Computed values

crystal, system, functional, remark, segregation energy from its most stable site in bulk Cu (negative if bound) [eV]
O_i at the fcc Cu asymmetric Σ75 (3 -4 0)/(2 -11 10) GB (52.2° misorientation), "site at rank 13 of 96 in descending stability according to a machine-learned interatomic potential, solute atoms per area 1.04 nm⁻²", DFT (PBEsol), not checked against measurements; may depend on the cell's size, -1.09